Calculated properties

Calculations on Zr3Ni2Si4 in C2/m with HSE06 yield an electronic DOS in a window of about ±0.4 eV centered on the Fermi energy of 0.283 states/eV per atom. Calculations on Si substituting for B (next to 3 As and 1 P) in In3B3P5As in P3m1 (1 in 9) with PBEsol yield an electronic DOS in a window of about ±0.4 eV centered on the Fermi energy of 0.135 states/eV per atom. Calculations on V(Ta)[0] in Nb2TaN3 in Imm2, No. 44 (24-atom simulation cell) with optB88-vdW yield an electronic DOS in a window of about ±0.4 eV centered on the Fermi energy of 0.292 states/eV per atom. Calculations on O(i)[0] in NiPt2Mg in P4/mmm, No. 123 (32-atom simulation cell) with r2SCAN+rVV10 yield an electronic DOS in a window of about ±0.4 eV centered on the Fermi energy of 0.637 states/eV per atom, a spin polarisation near the Fermi level of -42.83 %, a M_tot per cell of 8.575 μB and a largest atomic spin magnetic moment of 0.853 μB.